Calculated properties

We ran transition-state theory on optB88-vdW//r2SCAN+rVV10 on the reaction N-H* + HfCp(NMe2)3 → N-Hf(C5H5)(NMe2)2* + HNMe2 (HfCp(NMe2)3 = (cyclopentadienyl)tris(dimethylamido)hafnium) on NH-terminated TiN(111) (a full NH monolayer on the sites of the next N layer) (0.93 nm² cell, gas at 10 Pa) (remark: r2SCAN+rVV10 missed its lab check on sticking probabilities; a higher saddle may lie on the way; crowded by its periodic images; the saddle covers only part of the step) and found that its Arrhenius E_a of the reaction from the adsorbed state at 250 °C is 1.77 eV, its log10 k_fwd (k_fwd in s⁻¹, adsorbed reactant) at 250 °C is -7.1, its log k_b (base 10, backward reaction, s⁻¹) at 250 °C is 9.2 and its log10 of the reactive sticking coefficient at 250 °C is -16.7.
When the reaction O-H* + Mo(MeCp)(CO)2(NO) → O-Mo(CO)2(NO)* + MeCpH (Mo(MeCp)(CO)2(NO) = dicarbonyl(methylcyclopentadienyl)(nitrosyl)molybdenum) at a full inhibitor layer of (dimethylamino)trimethylsilane (bound by SiMe3(NMe2) + H* → SiC3H9* + C2H7N; 2.8 per nm²) on amorphous SiO2 film surface with an areal OH density of 4.1/nm² (1.45 nm² cell, gas at 10 Pa) is calculated with transition-state theory on HSE06-D3(BJ)//r2SCAN+rVV10 (remark: not checked against measurements; a higher saddle may lie on the way; a structure isn't fully relaxed; from a constrained structure, not a true saddle; one patch of a glass that a learned potential made; the slab has a lower form; with estimated vibrations), the log₁₀ of the net reaction rate per surface site (s⁻¹) at 150 °C, side reactions ignored is -39.5, the log₁₀ of the net reaction rate per surface site (s⁻¹) at 250 °C, side reactions ignored is -32.2 and the log₁₀ of the net reaction rate per surface site (s⁻¹) at 350 °C, side reactions ignored is -27.2.
We ran transition-state theory on r2SCAN+rVV10 on the reaction O-H* + HfCp(NMe2)3 → O-Hf(C5H5)(NMe2)2* + HNMe2 (HfCp(NMe2)3 = (cyclopentadienyl)tris(dimethylamido)hafnium) at a full inhibitor layer of 1,2,4-triazole (bound by triazole + OH* → C2H2N3* + H2O; 4.2 per nm²), less one molecule per cell, on amorphous HfO2 film surface with an areal OH density of 6.7/nm² (1.19 nm² cell, gas at 10 Pa) (remark: not checked against measurements; a surface atom is drawn up, over an unknown barrier; from a constrained structure, not a true saddle; one patch of a glass that a learned potential made; the top may be a constrained point on the way into the layer; with estimated vibrations) and found that its log₁₀ of the net reaction rate per surface site (s⁻¹) at 150 °C, side reactions ignored is -10.5, its log₁₀ of the net reaction rate per surface site (s⁻¹) at 250 °C, side reactions ignored is -9.7 and its log₁₀ of the net reaction rate per surface site (s⁻¹) at 350 °C, side reactions ignored is -9.1.
We ran transition-state theory on optB88-vdW//r2SCAN+rVV10 on the reaction Ru(EtCp)2 → C14H17Ru* + H* (by C-H scission; Ru(EtCp)2 = bis(ethylcyclopentadienyl)ruthenium) at a full inhibitor layer of 1,2,4-triazole (bound by triazole → C2H2N3* + ½ H2; 5.4 per nm²), less one molecule per cell, on pristine Cu(111) (1.48 nm² cell, gas at 10 Pa) (remark: not checked against measurements; an unconfirmed saddle; the inhibitors move aside, over an unknown barrier; with estimated vibrations) and found that its Arrhenius E_a of the reaction from the adsorbed state at 250 °C is 2.10 eV, its log10 k_fwd (k_fwd in s⁻¹, adsorbed reactant) at 250 °C is -6.4, its log k_b (base 10, backward reaction, s⁻¹) at 250 °C is 8.1 and its log10 of the reactive sticking coefficient at 250 °C is -16.6.